Computed values

Q: What does DFT-r2SCAN give for Al1 As3 B2 [P6₃mc, hexagonal] (at the lattice parameters of AlB₂P₃)?
A: The density of states within about 0.4 eV of the Fermi energy is 0.095 states/eV per atom.

Q: What does EV93 give for Pd3 Rh3 Sc1 Y5 [Imm2, orthorhombic]?
A: The density of states within about 0.4 eV of the Fermi energy is 0.571 states/eV per atom.

Task: estimate the AM05 result for lead dioxide (PbO₂) [Pnma, orthorhombic] (remark: doubtful: the average over energy may be far from the value at the Fermi level itself, and can even change the other way).
Answer: density of states within about 0.4 eV of the Fermi energy 0.556 states/eV per atom

Task: estimate the r2SCAN+rVV10 result for Ca1 Mg1 O10 W4 [Amm2, orthorhombic].
Answer: density of states within about 0.4 eV of the Fermi energy 0.438 states/eV per atom

Q: What does DFT-r2SCAN give for Ag2 Cu1 Sn1 Te4 [C2, monoclinic]?
A: The density of states within about 0.4 eV of the Fermi energy is 0.471 states/eV per atom and the energy per atom referenced to the I4̄2m atomic arrangement is -8.064 meV atom⁻¹.

Q: What does DFT-r2SCAN give for As2 Hf6 Pb1 [P3, trigonal] (at the lattice parameters of Hf₆GeAs₂)?
A: The density of states within about 0.4 eV of the Fermi energy is 0.413 states/eV per atom.

Q: What does DFT-PBEsol give for SrCo2GeP [Cm]?
A: The density of states within about 0.4 eV of the Fermi energy is 0.684 states/eV per atom, the electron spin polarization in an energy window around E_F is 11.89 %, the largest on-site spin moment is 0.393 μ_B and the energy per atom referenced to the I4mm atomic arrangement is 0.966 meV atom⁻¹.

Task: estimate the DFT-PBEsol result for Mn3ZnC2 [P63/mmc] (spins alternating (11-20) planes).
Answer: density of states within about 0.4 eV of the Fermi energy 0.770 states/eV per atom, largest on-site spin moment 1.744 μ_B and energy referenced to the solution from a ferromagnetic initial guess 102.5 meV per Mn atom